Calculated properties

We ran ωB97M-V/SMD//B3LYP-D4 with no outer waters on the aqueous conversion of [Ce(SO3)(H2O)7]⁺ (capped square antiprismatic, doublet, ligand bound by 2 O) to [Ce(SO3)(H2O)8]⁺ (tricapped trigonal prismatic, doublet, ligand bound by 1 O) (balanced by liquid water; ligand, in any protonation state: sulfite) (remark: not checked against measurements) and found that its standard Gibbs energy change at 25 °C is 15.4 kJ/mol.
When Mo at the Ga position (Mo(Ga)) in GaAlSb2 (No. 115) (ordered alloy) is calculated with r²SCAN+rVV10 with HSE06 band edges (remark: spin-orbit coupling matters here, and is left out; less sure for a partly filled d or f shell; a charge may not be stable), the transition level above valence band (0/-1) is 1.08 eV and the transition level below conduction band (0/-1) is 0.01 eV.
When the reaction PCH3* → CH3* + P* on Cu(111) is calculated with harmonic transition-state theory on RPBE//rev-vdW-DF2, the log10 of the forward rate constant in s⁻¹ (200 °C) is -1.8, the log10 of the forward rate constant in s⁻¹ (300 °C) is 0.7, the log10 of the forward rate constant in s⁻¹ (400 °C) is 2.5 and the log10 of the backward rate constant in s⁻¹ (300 °C, per site at unit coverages) is 8.5.
When a neutral As atom on P's site in unpassivated clean InP(110) surface (in-plane supercell area 1.47 nm²) is calculated with RPBE//r²SCAN+rVV10 (remark: r2SCAN+rVV10 missed its lab check), the segregation energy from the sixth atomic layer to the top atomic layer (negative if favourable) is -0.27 eV, the segregation energy from the sixth atomic layer to the second atomic layer (negative if favourable) is -0.02 eV, the segregation energy from the sixth atomic layer to the third atomic layer (negative if favourable) is -0.04 eV and the segregation energy from the sixth atomic layer to the fourth atomic layer (negative if favourable) is 0.00 eV.
We ran HSE06 + one-dimensional multiphonon theory on a B–C defect pair (B(Si)–C(N)) in β-Si3N4 (No. 176) (at the N site with 3 Si neighbors (average distance 1.73 Å), spin moment 0 μB in the +2 charge state and 1 μB in the +1 charge state) (remark: depends on where the coupling is taken; such values missed their lab check badly, and real capture can be far faster) and found that its direct multiphonon capture cross-section at 300 K (hole capture at charge +1) is 1.6e-24 cm², its direct multiphonon capture cross-section at 450 K (hole capture at charge +1) is 1.9e-22 cm² and its direct multiphonon capture coefficient at 300 K (hole capture at charge +1) is 1.9e-17 cm³/s.
We ran r²SCAN with semicore states on an O atom (bonded to 3 Ga at 1.86 to 1.87 Å) in amorphous Ga-Zn oxide (Ga:Zn = 5:1) (defect-free, quenched sample 8) (remark: such values missed their lab check; a learned potential made the glass) and found that its quadrupole coupling C_Q of ¹⁷O is 5.20 MHz.
When Ti on Si's site next to interstitial O in 4H-SiC (P63mc) (4H polytype, charge +1, Cs symmetry, local vibrational mode: the 2nd highest of 2, mostly of atoms other than the defect's O) is calculated with r²SCAN (remark: may lie within the host's longitudinal optical band), the harmonic wavenumber is 970 cm-1.
We ran r²SCAN on a Zn atom (bonded to 4 O; 3.90 Å from the defect) at an O vacancy with two H 4.1 and 4.2 Å away (charge 0; as two H on metals; the missing O was bonded to 4 In; the metals nearest to the vacant site are In at 2.3 Å, In at 2.6 Å, In at 2.6 Å, In at 2.8 Å and Zn at 3.0 Å) in amorphous In-Zn-O with In:Zn = 1:2 (remark: such values missed their lab check; a learned potential made the glass) and found that its quadrupole coupling C_Q of ⁶⁷Zn is 14.4 MHz and its field-gradient asymmetry η is 0.85.
We ran harmonic transition-state theory on optB88-vdW//rev-vdW-DF2 on the reaction Pt(CH3)3(Cp)* → Pt(CH2)(CH3)2(Cp)* + H* on Si-terminated PtSi(011) (axes b < a < c) precovered with 2.5 H per nm² (slab cell with a surface area of 1.58 nm²) (remark: the same calculation in rev-vdW-DF2 missed its lab check on clean surfaces' barriers; any barrier to entering the layer is left out; may be too fast, as any rise to the separated fragments isn't counted) and found that its log10 of the reaction probability per collision from the gas (300 °C, if the layer doesn't block it) is -6.9.
We ran r²SCAN on an unrelaxed geometry taken from a crystal on gaseous Ti(C12H14NO)2(NMe2)2 (C12H14NO has SMILES CC([O-])=CC(C)=Nc1ccc(C)cc1) (from the crystal with space group P21/c, 4 formula units per primitive cell, hypothetical packing copied from the Hf analogue) and found that its energy of the S = 1 state relative to the S = 0 state is 148 kJ/mol.
We ran DD-PBE0 on N-doped amorphous Ga-Zn-O (one N_O, Ga:Zn = 2:1) (O site coordinated by two Ga (1.94, 2.13 Å) and two Zn (1.97, 1.98 Å) in the pristine host) (remark: a learned potential made the glass; not checked against measurements, and a related check on crystals missed; a single hole may be bound too weakly; one site in one model; includes a lasting rearrangement of the glass) and found that its transition level below conduction band (+1/0) is 1.88 eV and its transition level above valence band (+1/0) is 2.55 eV.
When the etch step (*Si)3Si(OCH3) + H2O(g) → (*Si)2Si(OCH3)(OH) + *SiH (H2O breaking the Si-Si back bond) on Si(111), with one H on each top Si atom (1.15 nm² cell) is calculated with r²SCAN+rVV10, the Si-O distance at the transition state (a bond that the reaction forms) is 1.82 Å, the Si-H distance at the transition state (a bond that the reaction forms) is 1.82 Å, the O-H distance at the transition state (a bond that the reaction breaks) is 1.13 Å, the Si-Si distance at the transition state (a bond that the reaction breaks) is 3.11 Å and the lower bound on the transition state's imaginary frequency is 647 cm-1.
We ran DD-PBE0 on HSE06 geometries on a Ge–O defect pair (Ge(Ga)–O(i)) in beta-Ga2O3 (No. 12) (charge 0, spin 1/2, on the Ga site with 4 O at a mean 1.84 Å, about C1 symmetry, nucleus: Ga with 6 O at 1.94 to 2.10 Å, 2.9 Å from the atom with the most spin) (remark: this charge is never the stable one) and found that its quadrupole coupling eQVzz/h of ⁶⁹Ga is 12.3 MHz and its net spin on the atom (in its Voronoi cell) is -0.004 electrons.
When an O atom (bonded to 1 In and 3 Zn; 3.68 Å from the defect) at an O vacancy (charge 0; the missing O was bonded to 4 Zn; nearest metals Zn at 1.7 Å, Zn at 1.8 Å, Zn at 1.9 Å, Zn at 2.1 Å and Zn at 3.2 Å) in amorphous In-Zn-O with In:Zn = 1:5 is calculated with HSE06 on r²SCAN geometries (remark: such values missed their lab check; a learned potential made the glass; it may ionize in a larger cell), the quadrupole coupling C_Q of ¹⁷O is 3.29 MHz.
When an O atom (bonded to 2 In and 1 Ga; 2.92 Å from the defect) at an O vacancy (charge 0; the missing O was bonded to 4 In; nearest metals In at 1.8 Å, In at 2.0 Å, In at 2.4 Å, In at 2.6 Å and In at 3.3 Å) in amorphous In-Ga oxide (In:Ga = 3:1) is calculated with LAK on r²SCAN geometries (remark: such values missed their lab check; a learned potential made the glass; it may ionize in a larger cell), the quadrupole coupling C_Q of ¹⁷O is 3.94 MHz.
We ran r²SCAN-D4/SMD//B3LYP-D4 on Si(SiH3)F2-H + H2O (aqueous Si–H cleavage, NH3-assisted, Si cluster model) (associative pathway, 3 additional explicit waters, etchant concentration 1 mol/L) (remark: this method missed its lab check) and found that its Gibbs energy barrier at 25 °C (largest rise from the reactants or any minimum reached first) is 39.8 kJ/mol and its log10 of the Eyring rate per bond in s⁻¹ (25 °C, 1 mol/L of etchant) is 5.8.
We ran harmonic transition-state theory on optB88-vdW//rev-vdW-DF2 on the decomposition of surface-bound HCHO to surface-bound HCO and H on Mo(110) with 4.5 coadsorbed N(CH3)2 per nm² (slab cell with a surface area of 1.12 nm²) (remark: the same calculation in rev-vdW-DF2 missed its lab check on clean surfaces' barriers; the layer rearranges into a higher form than its reference, and a lower one may exist) and found that its log10 of the forward rate constant in s⁻¹ (200 °C) is 7.8, its log10 of the forward rate constant in s⁻¹ (300 °C) is 8.8, its log10 of the forward rate constant in s⁻¹ (400 °C) is 9.4 and its log10 of the backward rate constant in s⁻¹ (300 °C, per site at unit coverages) is 4.6.
We ran DD-PBE0 on interstitial H in amorphous In-Si oxide (In:Si = 5:1) (155-atom sample no. 1, Fermi level at the conduction band minimum, against ½H2) (remark: a learned potential made the glass; not checked against measurements; includes a lasting rearrangement of the glass) and found that its formation energy at the most stable site (charge -1, as a hydroxyl beside two trapped electrons) is -0.26 eV.
When a free-standing (001) slab of monoclinic (P21/c) ZrO2 with 6 cation layers (2×1 lateral cell (54 Å²), no adsorbates, 2 substitutional Gd at Zr sites and 1 V_O, dopants in the subsurface cation layer) is calculated with r²SCAN+rVV10 (remark: not checked against measurements; includes a lasting rearrangement of the host), the solution energy (taking up bixbyite Gd2O3 and giving off monoclinic ZrO2) is -0.142 eV per Gd and the change on doping in the vacuum-level step (face near the dopants minus far face) is -0.55 eV.
We ran GGA-PBEsol on Cl-for-Si substitution at the fluorite CoSi2 Σ3 (112)[1-10] STGB (area per solute atom of 1.04 nm²) (remark: not checked against measurements) and found that its segregation energy from a substitutional site in bulk CoSi2 (negative if bound) (most stable site) is -0.95 eV.
We ran ωB97M-V//ωB97X-D3(BJ) on the gas-phase ligand exchange MoO2(acac)2 + BCl3 → MoO2(acac)Cl + BCl2OC(CH3)(CHC(CH3)(O)) (acac: acetylacetonate) (remark: not checked against measurements; part of the path wasn't followed, so the barrier may be higher) and found that its transition-state enthalpy at 298 K (relative to the separated reactants, singlet path) is 18.8 kJ/mol.
When gaseous SnEtCl3 (name: trichloro(ethyl)tin) is calculated with G0W0@ωB97X-D3(BJ)//ωB97X-D3(BJ) (remark: not checked against measurements), the binding energy of occupied level 2 (counted from the highest, with levels of like energy grouped) is 11.8 eV, the binding energy of occupied level 3 (counted from the highest, with levels of like energy grouped) is 12.2 eV, the binding energy of occupied level 4 (counted from the highest, with levels of like energy grouped) is 12.9 eV, the binding energy of occupied level 5 (counted from the highest, with levels of like energy grouped) is 13.5 eV, the binding energy of occupied level 6 (counted from the highest, with levels of like energy grouped) is 13.5 eV and the binding energy of occupied level 7 (counted from the highest, with levels of like energy grouped) is 13.8 eV.
We ran r²SCAN on Ni on Ti's site in Ti2CN (I41/amd) (an ordered alloy) (remark: not checked against measurements) and found that its solution energy (against bulk Ni and bulk Ti) is 4.67 eV.
We ran DD-PBE0 on HSE06 geometries on a Ge–vacancy defect pair (Ge(Y)–Vac(Y)) in cubic Y2O3 (charge -1, spin 1/2, on the Y site with 6 O at a mean 2.28 Å and the Y site with 6 O at a mean 2.28 Å, about C1 symmetry, nucleus: Y with 6 O at 2.24 to 2.33 Å, 5.05 Å from the atom with the most spin) (remark: this charge is never the stable one; the isotropic part lacks core polarization) and found that its isotropic ⁸⁹Y hyperfine coupling a is -0.61 MHz and its axial ⁸⁹Y hyperfine coupling b (A∥ = a + 2b) is -0.27 MHz.
When the gas-phase protolysis Hf(N(CH3)2)3Cp + HI → Hf(N(CH3)2)3I + CpH is calculated with ωB97X-D3(BJ), the reaction entropy at 298 K and 1 bar is 30.0 J/(mol K) and the zero-point contribution to the reaction enthalpy is 10.7 kJ/mol.
When adsorbed atomic Cl on Si-terminated NbSi2(10-12) precovered with CH3 at 7.8 × 10¹⁴ cm⁻² (slab cell with a surface area of 1.53 nm²) is calculated with rev-vdW-DF2 (remark: the surface itself rearranges; may include a further rebuilding of the surface), the net Bader charge on the adsorbate is -0.63 e, the work function change on adsorption is 0.07 eV and the highest harmonic wavenumber of the adsorbate is 219 cm-1.
When the reaction Ni(CH2CHCH2)2* → Ni(CH2CHCH2)* + CH2CHCH2* on Si-terminated NiSi2(111) precovered with 15.6 Ni per nm² (1.15 nm² cell) is calculated with rev-vdW-DF2 (remark: this method missed its lab check on clean surfaces' barriers; an earlier saddle may be higher), the reverse activation barrier from the separately adsorbed products is 0.15 eV and the energy of the transition state relative to the gas-phase reactant is -2.40 eV.
We ran DD-r²SCAN on interstitial Ni (Ni(i)) in α-Al2O3 (M_tot = 1 μ_B at q = -1, M_tot = 0 μ_B at q = -2) (remark: one charge is never the lowest (negative U)) and found that its mass-weighted displacement ΔQ between the charge states (-1/-2) is 3.88 amu^½ Å and its largest displacement of an atom between the charge states (-1/-2) is 0.64 Å.
We ran HSE on an H-occupied O vacancy in amorphous Sn-Zn oxide with Sn:Zn = 1:2 (site mean, E_F set to the CBM, μ values = ½E(O2) and ½E(H2)) (remark: a learned potential made the glass; not checked against measurements; some of its traps are shallow in r2SCAN, and may ionise in a larger cell) and found that its formation energy (charge -1) is 4.19 eV.
We ran harmonic transition-state theory on optB88-vdW//rev-vdW-DF2 on the splitting of surface-bound Si2H6 into adsorbed SiH3SiH2 and one hydrogen adatom on the silicon-terminated (112) face of tetragonal MoSi2 precovered with 6.5 bromine atoms per square nanometer (slab cell with a surface area of 1.24 nm²) (remark: the same calculation in rev-vdW-DF2 missed its lab check on clean surfaces' barriers; the layer has a lower arrangement that the search missed; the surface itself rearranges) and found that its log10 of the reaction probability per collision from the gas (300 °C, if the layer doesn't block it) is -9.0.
We ran r²SCAN with half a core hole on an O atom (of a hydroxyl; neighbours In at 2.25 Å (which has 6 O), In at 2.29 Å (6 O), In at 2.30 Å (6 O); H at 0.983 Å; 0.98 Å from the defect) at interstitial H (charge +1; as a hydroxyl; nearest metals Zn at 2.4 Å, In at 2.5 Å, In at 2.6 Å, In at 2.7 Å and Zn at 2.8 Å) in amorphous In-Zn oxide (In:Zn = 2:1) (remark: such values missed their lab check; a learned potential made the glass) and found that its shift of the onset of the O K-edge absorption (relative to the same atom without the defect) is 2.29 eV and its shift of the centroid of the O K-edge absorption (relative to the same atom without the defect) is 1.33 eV.
We ran r²SCAN on Zn interstitial in a-SiBCN with 8% H (q = 0, mean over supercells) (remark: not checked against measurements; the glass is a bond-switching model; the guest binds to a flaw of the glass in some cells) and found that its barrier to migrate 10 Å from its lowest site is 3.26 eV.